Sr₂AgCu₃As₄ (C222) / HISS / DOS within ~0.4 eV of E_F: 0.224 states/eV per atom
FeCo₃Ga₂ (P4/mmm) / MS2 / DOS within ~0.4 eV of E_F: 0.313 states/eV per atom / spin polarization near E_F: 11.62 % / maximum site-projected spin moment: 2.913 Bohr magnetons
Hf₆C (P-31m), B_{C} defect, 1 in 4 / r²SCAN / DOS within ~0.4 eV of E_F: 0.773 states/eV per atom
Ti3AlC2 (P63/mmc), Au substituting for Al, 25% Au / PBEsol / DOS within ~0.4 eV of E_F: 0.377 states/eV per atom
Ti3PtSe6 (R-3), neutral Se vacancy, 30-atom cell / rev-vdW-DF2 / DOS within ~0.4 eV of E_F: 0.595 states/eV per atom
rock-salt hafnium(III) nitride, Au_{Hf} defect, 1 in 27 / HSE06 / DOS within ~0.4 eV of E_F: 0.219 states/eV per atom
FeIr₆Pt (P4/mmm), Va_{Ir} (q = 0) defect (next to 8 Ir and 4 Pt), 32-atom cell / rMS-RPBEl / DOS within ~0.4 eV of E_F: 1.078 states/eV per atom / spin polarization near E_F: 12.52 % / total spin moment m_s of the cell: 11.41 Bohr magnetons / maximum site-projected spin moment: 2.939 Bohr magnetons
B11 TiAu, Cu_{Ti} defect, 1 in 16 / PBEsol / DOS within ~0.4 eV of E_F: 0.706 states/eV per atom
MgRh₆Si₄ (P-6m2), Sb_{Si} defect (9-fold site), 1 in 12 / r²SCAN-L / DOS within ~0.4 eV of E_F: 0.383 states/eV per atom
Sc5Pd2As (Fmmm), neutral As vacancy, 32-atom cell / PBEsol / DOS within ~0.4 eV of E_F: 1.039 states/eV per atom
Ag2NiO2 (R-3m), N substituting for O, 25% N / LDA / DOS within ~0.4 eV of E_F: 0.368 states/eV per atom / spin polarization near E_F: 13.58 % / total spin moment m_s of the cell: 0.378 Bohr magnetons / maximum site-projected spin moment: 0.241 Bohr magnetons
Sc₂Rh₃Ga (P-3m1), Va_{Rh} (q = 0) defect (next to 3 Ga and 5 Sc), 36-atom cell / r²SCAN / DOS within ~0.4 eV of E_F: 0.332 states/eV per atom
TiTa₂Nb₃C₃ (R3), Nᵢ (q = 0) defect, 36-atom cell / HISS / DOS within ~0.4 eV of E_F: 0.269 states/eV per atom
Zr₅Zn (P4/mmm), In_{Zn} defect, 25% In / HSE03 / DOS within ~0.4 eV of E_F: 1.020 states/eV per atom
ZrNi4Ag (F-43m) / HSEsol / DOS within ~0.4 eV of E_F: 0.403 states/eV per atom
L1₂-ordered Pt₃Ag, Ir_{Pt} defect, 1 in 24 / HSE06 / DOS within ~0.4 eV of E_F: 0.598 states/eV per atom
Ta4W3Ir (Pmmm), Hf substituting for Ta (next to 8 W), 4.17% Hf / optB88-vdW / DOS within ~0.4 eV of E_F: 0.547 states/eV per atom
Sc₃FeIn₃Ge₂ (P31m), In_{Sc} (q = 0) defect, 27-atom cell / HSE06 / DOS within ~0.4 eV of E_F: 0.214 states/eV per atom
ZrInAl2 (I-4m2) / PBEsol / DOS within ~0.4 eV of E_F: 0.359 states/eV per atom
Ti₃Cu₂Ga (P4/mmm), Hg_{Ga} defect, 1 in 4 / r²SCAN / DOS within ~0.4 eV of E_F: 1.071 states/eV per atom
Ca₂Ni₃GaSi₄ (P-4m2), Sc_{Ca} defect, 1 in 8 / r²SCAN+SOC / DOS within ~0.4 eV of E_F: 0.368 states/eV per atom
HfTiMo₂N₂ (Imma) / PBEsol / DOS within ~0.4 eV of E_F: 0.497 states/eV per atom / Hill shear modulus: 147.8 GPa / Young's modulus E in the Hill approximation: 374.7 GPa / maximum zone-centre vibrational frequency of the computational cell: 627.0 1/cm / E_mix (ref. HfMoN and TiMoN, both P4/nmm): 21.33 meV per atom / Voigt-Reuss-Hill Poisson ratio ν_VRH: 0.267
Ti3Nb2C2N3 (I4/mmm), B substituting for N (next to 2 Nb and 4 Ti), 1 in 15 / r²SCAN / DOS within ~0.4 eV of E_F: 0.369 states/eV per atom
La₂Ga₂Sn (P4/mbm), Va_{Sn} (q = 0) defect, 30-atom cell / r²SCAN+SOC / DOS within ~0.4 eV of E_F: 0.640 states/eV per atom